First-principles data

crystal  symmetry  system  functional  remark  relaxation energy (charge 0, from the geometry of charge -1) [eV]  Huang Rhys factor (charge 0, from the geometry of charge -1)  effective phonon energy (charge 0, along the 0/-1 configuration coordinate) [meV]  relaxation energy (charge -1, from the geometry of charge 0) [eV]  Huang Rhys factor (charge -1, from the geometry of charge 0)  effective phonon energy (charge -1, along the 0/-1 configuration coordinate) [meV]
C  Fd-3m  S on C's site, net spin 0 μB at charge 0 and 1 μB at charge -1  HISS  such values missed their lab check  0.34  4.4  78  0.26  3.9  66